| compound | system | method | remark | Ru 3d5/2 core-level binding energy relative to E_F (calibrated against one experimental peak) [eV] | Ru 3d5/2 core-level shift with respect to the substrate line [eV] |
|---|---|---|---|---|---|
| H-covered Ru(0001) (θ = 1 ML, fcc sites) | surface Ru atom (bonded to 3 H and 9 Ru, and to Br of the adsorbate; 0.1 Å above the adsorbate-free surface's top heavy atom) beside reacted Br2 (split into 2 × Br (on Ru)), adsorbed at a surface density of 0.99 × 10¹⁴ per cm² | RPBE ΔSCF on r2SCAN+rVV10 geometries | other products may be lower | 279.96 | -0.04 |